DFT results

r2SCAN ΔSCF on r2SCAN+rVV10 geometries gives a surface Hf atom (bonded to 5 O, and to F of the adsorbate; 0.9 Å below the adsorbate-free surface's top heavy atom; one of 2 alike) beside reacted F2 (split into 2 × F (on Hf)) on pristine monoclinic HfO2(001) (coverage 0.95 per nm²) (remark: its lab check passed, but had no case like this; the surface is metastable, as it has a lower form; its calibration, in a metal, may not carry over; other products may be lower; less sure for a transition metal in a compound) a Hf 4f7/2 core-level binding energy (CLBE, from the surface's pre-adsorption vacuum level, aligned to one measured peak) of 22.47 eV.
r2SCAN+rVV10 gives Co_2/SiO2(101) (α-cristobalite, 2.4 OSiMe3 nm⁻², 2.4 OH nm⁻²) (lowest form found, unreacted with the surface) (remark: this method missed its lab check; an atom lies within the surface; rests on an intact structure that is metastable against reacting with the surface) a per-atom atomisation energy of the adsorbed cluster into gas-phase atoms, leaving the clean slab of 1.74 eV.
r2SCAN+rVV10 predicts that the band of the Sn-H stretch of SnH bonded to three Si (one mode per cell) at the reacting site before the step H* + H* → H2(g) (at neighbouring atoms of two dimers in one row (Si-H and Sn-H)) on Si(001)-(2×1) surface covered with adsorbed hydrogen (2.4 nm² cell) has a harmonic normal-mode frequency of 1866 cm-1, a ν_anh (Morse estimate) of 1798 cm-1 and a harmonic frequency of the deuterated isotopologue (D replacing H) of 1325 cm-1.
r2SCAN-D4/SMD//B3LYP-D4 gives the aqueous cleavage of the Si-N bond of Si(OSi(OH)3)(OH)2-NHSiH3 (a cluster model of nitride with silica on it) by HF with HCl (3 further explicit waters, etchant at 1 mol/L, its parts already together, associative path) (remark: this method missed its lab check; the change with temperature is unreliable; ωB97M-V's Si-N barriers are far below those from measured etch rates) a log10 k (Eyring, per bond, k in s⁻¹, 80 °C, 1 M preassociated etchant) of 9.6.
rev-vdW-DF2 predicts that O diffusion into the stepped Rh(211) surface (1.4 O atoms/nm², from its most stable site up to 2.15 Å deep to that 2.15 to 4.3 Å deep) (remark: not checked against measurements; not the effective barrier, as the route passes a lower minimum that would trap the atom) has a saddle-point energy relative to the initial site, ZPE not included of 2.16 eV.
DFT-r2SCAN predicts that a nearest-neighbor Cl_C–P_C pair in 4H-carborundum (in its lowest form at each charge) (remark: not checked against measurements) has a lowest principal elastic dipole moment at charge 0 (positive sign: defect expands the lattice) of 34.0 eV, an intermediate eigenvalue of the elastic dipole tensor in charge state 0 (positive for lattice expansion) of 34.4 eV and a largest principal value of the elastic dipole tensor in charge state 0 (positive for lattice expansion) of 43.1 eV.
ωB97M-V/SMD//B3LYP-D4 with 12 explicit outer waters gives the monoanion [Ru(C3H2O4)(OH)(H2O)4]⁻ in water solution (octahedral, singlet, ligand bound by 1 carboxyl O; ligand, in any protonation state: malonate) a total IAO charge on the outer water molecules of -0.30 e.
ωB97M-V/SMD//B3LYP-D4 predicts that the first transition state of H2O2-mediated Ga-O bond cleavage in the Ga2O3 cluster model Ga(OH)F(H2O)-OGa(OH)2(H2O) in water, keeping the O-O bond of H2O2 intact (3 further explicit waters, etchant at 1 mol/L, a path on which the metal first binds the new group; at this point: Ga-O forms) has a Ga-O Wiberg bond order (bond to the leaving group) of 0.48 and a WBI of the forming Ga–O bond of 0.13.
transition-state theory on r2SCAN+rVV10 gives the reaction SiH2Cl2(g) + Cl* → H* + SiHCl3(g) (exchange with a surface group; the two bonds swap partners) at a surface Ge atom on chlorine-covered germanium (001) 2×1 surface (2.56 nm² cell) (remark: not checked against measurements) a log10 of the number of barrier crossings per second per free site from the gas at 1 Torr, 300 °C of -8.8, a log10 of the number of barrier crossings per second per free site from the gas at 1 Torr, 400 °C of -7.2, a log10 of the number of barrier crossings per second per free site from the gas at 1 Torr, 500 °C of -6.1, a log10[k(300 °C)/s⁻¹], starting from the adsorbed state of 0.7, a log10[k(400 °C)/s⁻¹], starting from the adsorbed state of 2.4 and a log10[k(500 °C)/s⁻¹], starting from the adsorbed state of 3.6.
RPBE ΔSCF on r2SCAN+rVV10 geometries predicts that a surface O atom (bonded to Ir, and to W of the adsorbate; 0.8 Å above the adsorbate-free surface's top heavy atom) beside reacted WOCl4 (split into Cl3OW (on Ir and O) and Cl (on Ir)) on Ir(111)-(2×2) with 0.25 ML of O in fcc sites (coverage 0.98 per nm²) (remark: its lab check passed, but had no case like this; other products may be lower) has an O 1s binding energy (referenced to the Fermi level, calibrated to one measured line) of 530.35 eV.
harmonic transition-state theory on rev-vdW-DF2 gives the reaction CH2C(C)CH2* → CH2C(C)CH* + H* on Al-terminated RuAl(100) precovered with 1.9 tmm per nm² (1.07 nm² cell, tmm: trimethylenemethane) (remark: this method missed its lab check on clean surfaces' barriers) a log₁₀(k_−1/s⁻¹), reverse step, per site with θ = 1 for each reacting adsorbate, T = 300 °C of 8.9.
r2SCAN+rVV10 predicts that rock salt AlN with Be on 25% of the cation sites and Sn on 25% of the cation sites (stress-free, one quasi-random Al24Be12Sn12N48 cell) (remark: this method missed its lab check) has a relative energy (wurtzite phase = 0) of 442.0 meV per formula unit.